DFT results

W(110) (clean) vs. a-SiO₂ (4.1 OH nm⁻²), initial uptake of tricarbonyl(trimethylenemethane)ruthenium after the inhibitor acetic acid (100 Pa; a layer with a one-molecule gap in each cell wherever it stays), gas-phase precursor at a pressure of 10 Pa
functional: transition-state theory on rev-vdW-DF2//r²SCAN+rVV10 (no better than guessing on published processes)
remark: this method missed its lab check on sticking probabilities; first steps on ideal surfaces, not a film's selectivity; one patch of a glass that a learned potential made; the limits are for a further step that takes 1 s or no time; the reference surface relaxed to a lower form; the slab has a lower form; this approach missed its lab check on selectivity; uptake on W(110) is rough
lower limit of log10 of the uptake-rate ratio W(110)/SiO₂ at 150 °C: -16.4
upper limit of log10(R_W(110)/R_SiO₂) for uptake at 150 °C: -14.9